First-principles data

Q: What does r2SCANh give for CaF2-type CoSi2?
A: The lattice constant a is 5.294 Å.
Experiment gives it a = 5.365 Å (300 K).